Simulation summary

At the BEEF-vdW level, MgCuAs(10-10) surface (P63mc, no. 186) (14.2 Å thin film) shows a calculated electronic band gap of 0.00 eV.

According to GGA-PBEsol, Mg2CdSc6In3 (C2/m, no. 12) has a calculated electronic band gap of 0.00 eV.

At the mBEEF level, a neutral Zn vacancy in rock-salt ZnO (Fm-3m) (32-atom cell) shows a cell spin magnetic moment of 2 μ_B and a maximum local spin moment of 0.140 μ_B.

According to LDA, a two-dimensional crystal of NbSiSe (P4/nmm, no. 129) (3 layers thick) has a calculated electronic band gap of 0.00 eV.

At the MACE-MPA-0 (machine-learned potential) level, ordered Hf0.5Ti0.5VGe (Cmcm, no. 63) shows a volume per atom of 16.0 Å^3/atom.

At the HISS level, HfZr2Ru3(10-10) surface (P-3m1, no. 164) (11.8 Å thin film) (remark: doubtful: it includes the strain energy of another functional's geometry) shows a surface energy σ of 2.87 J/m².

At the MACE-MPA-0 (machine-learned potential) level, a neutral Si interstitial in Ti8PdSi2Sb4 (C2) (30-atom cell, from the pure elements) shows a defect formation energy of 1.57 eV.

According to GGA-PBEsol, Li replacing Co in Mn2CoAl (F-43m, no. 216) (1 in every 8 substituted) (remark: doubtful) has a substitution energy of 1.03 eV.

At the PET-OMat-S (machine-learned potential) level, ScS(10-10) surface (P63/mmc, no. 194) (6.1 Å thin film) shows a surface energy σ of 0.79 J/m².

According to SOGGA, Sn2Si7C(11-20) surface (R3m, no. 160) (5.8 Å thin film) has a density of states within about 0.2 eV of the Fermi energy of 0.345 states/eV per atom.

According to r²SCAN, Ag replacing Ni in Ti3Ni2Si4 (C2/m, no. 12) (1 in every 8 substituted) has a density of states within about 0.4 eV of the Fermi energy of 0.491 states/eV per atom.

According to HSE, YWN3(0 1 0) surface (C2/m, no. 12) (7.1 Å thin film) has a calculated electronic band gap of 1.92 eV.